DFT results

formula & space group & system & method & theoretical band-gap energy [eV] \\
\hline
tetragonal PbAl2ZrO6 & P4/mmm & at the lattice parameters of BaAl2ZrO6 & HSE06@PBE & 3.31 \\